We ran HSE06 on the Ge_{Si}–V_{Si} center in 4H-SiC (#186) (both defect sites at hexagonal (h) Si positions, net magnetization 2 μB in charge state 0 and 3 μB in charge state -1, with charge state 0 in a metastable structure) (remark: the same atoms are lower as another defect; may be a broken-symmetry spin state; the pair isn't bound at some charges; such values missed their lab check) and found that its relaxation energy in charge state 0, from the equilibrium geometry of charge state -1 is 0.24 eV, its HR factor, q = 0, starting at the q = -1 geometry is 3.6, its effective phonon energy ħΩ in charge state 0, along the 0/-1 configuration coordinate is 52 meV, its relaxation energy in charge state -1, from the equilibrium geometry of charge state 0 is 0.24 eV, its HR factor, q = -1, starting at the q = 0 geometry is 3.6 and its effective phonon energy ħΩ in charge state -1, along the 0/-1 configuration coordinate is 52 meV.
We ran HISS on the Be_{Ga}–V_{Ga} center in GaN (N↑ − N↓ equivalent to 3 μB at q = -1 and 2 μB at q = -2, higher-lying local minimum at q = -2) (remark: the spin is unsure; such values missed their lab check) and found that its relaxation energy in charge state -1, from the equilibrium geometry of charge state -2 is 0.69 eV, its HR factor, q = -1, starting at the q = -2 geometry is 16, its effective phonon energy ħΩ in charge state -1, along the -1/-2 configuration coordinate is 37 meV, its relaxation energy in charge state -2, from the equilibrium geometry of charge state -1 is 0.72 eV, its HR factor, q = -2, starting at the q = -1 geometry is 16 and its effective phonon energy ħΩ in charge state -2, along the -1/-2 configuration coordinate is 40 meV.
We ran HSE06 on the Al_{Si}–H_{i} center in beta-Si3N4 (N↑ − N↓ equivalent to 0 μB at q = 0 and 1 μB at q = -1, higher-lying local minimum at q = -1) (remark: one charge is never the lowest (negative U); from an extrapolated curve; such values missed their lab check) and found that its relaxation energy in charge state -1, from the equilibrium geometry of charge state 0 is 1.22 eV and its HR factor, q = -1, starting at the q = 0 geometry is 22.
We ran r2SCAN on a Ta_{Hf} center in HfZrO4 (#7) (overall spin moment 0 μB when the defect charge is +1, 1 μB when it is 0) (remark: such values missed their lab check) and found that its relaxation energy in charge state +1, from the equilibrium geometry of charge state 0 is 0.81 eV, its HR factor, q = +1, starting at the q = 0 geometry is 15, its effective phonon energy ħΩ in charge state +1, along the +1/0 configuration coordinate is 46 meV and its effective phonon energy ħΩ in charge state 0, along the +1/0 configuration coordinate is 42 meV.
When the P_{Si}–Sn_{Si} center in α-quartz SiO2 (N↑ − N↓ equivalent to 1 μB at q = 0 and 0 μB at q = -1, higher-lying local minimum at q = 0) is calculated with HISS (remark: such values missed their lab check), the relaxation energy in charge state 0, from the equilibrium geometry of charge state -1 is 1.77 eV and the relaxation energy in charge state -1, from the equilibrium geometry of charge state 0 is 1.94 eV.
When the N_{As}–V_{As} center in GaAs (N↑ − N↓ equivalent to 1 μB at q = 0 and 0 μB at q = -1, higher-lying local minimum at q = 0) is calculated with r2SCAN (remark: one charge is never the lowest (negative U); from an extrapolated curve; such values missed their lab check), the relaxation energy in charge state 0, from the equilibrium geometry of charge state -1 is 0.48 eV.
We ran DD-r2SCAN on the Sb_{Si}–Si_{i} center in Si (N↑ − N↓ equivalent to 0 μB at q = +1 and 1 μB at q = 0, higher-lying local minimum at q = +1) (remark: it has rearranged away from the named sites; such values missed their lab check) and found that its relaxation energy in charge state +1, from the equilibrium geometry of charge state 0 is 0.04 eV, its HR factor, q = +1, starting at the q = 0 geometry is 2.8, its effective phonon energy ħΩ in charge state +1, along the +1/0 configuration coordinate is 13 meV, its relaxation energy in charge state 0, from the equilibrium geometry of charge state +1 is 0.04 eV, its HR factor, q = 0, starting at the q = +1 geometry is 2.9 and its effective phonon energy ħΩ in charge state 0, along the +1/0 configuration coordinate is 14 meV.
We ran DD-r2SCAN on F on O's site next to Lu on Hf's site in monoclinic HfO2 (P21/c) (on the O site with 3 Hf neighbours at a mean 2.08 Å, net spin 1 μB at charge +1 and 0 μB at charge 0) (remark: from an extrapolated curve; such values missed their lab check) and found that its relaxation energy in charge state +1, from the equilibrium geometry of charge state 0 is 1.23 eV and its HR factor, q = +1, starting at the q = 0 geometry is 40.
We ran HISS on an Al_{N} center in AlN (overall spin moment 0 μB when the defect charge is +4, 1 μB when it is +3) (remark: the same atoms are lower as another defect; one charge is never the lowest (negative U); an unsure charge correction; such values missed their lab check) and found that its relaxation energy in charge state +4, from the equilibrium geometry of charge state +3 is 1.59 eV and its relaxation energy in charge state +3, from the equilibrium geometry of charge state +4 is 1.26 eV.
When the H_{i}–O_{i} center in monoclinic Ga2O3 (overall spin moment 0 μB when the defect charge is +1, 1 μB when it is 0) is calculated with HSE06 (remark: a lower electronic state was found; one charge is never the lowest (negative U); such values missed their lab check), the relaxation energy in charge state +1, from the equilibrium geometry of charge state 0 is 3.17 eV.
We ran r2SCAN on a Ti_{Y} center in cubic Y2O3 (#206) (6-coordinate Y site, mean Y–O bond length 2.28 Å, spin-only moments 1 μB (charge 0) and 2 μB (charge -1)) (remark: from an extrapolated curve; such values missed their lab check) and found that its relaxation energy in charge state -1, from the equilibrium geometry of charge state 0 is 0.87 eV and its HR factor, q = -1, starting at the q = 0 geometry is 16.
We ran HSE06 on a F_{O} center in A-type La2O3 (6-fold La-coordinated O site, mean distance 2.73 Å, total magnetic moment 1 μB for q = 0 and 0 μB for q = -1, metastable configuration for q = -1) (remark: such values missed their lab check) and found that its relaxation energy in charge state 0, from the equilibrium geometry of charge state -1 is 0.73 eV, its HR factor, q = 0, starting at the q = -1 geometry is 23, its effective phonon energy ħΩ in charge state 0, along the 0/-1 configuration coordinate is 23 meV and its effective phonon energy ħΩ in charge state -1, along the 0/-1 configuration coordinate is 22 meV.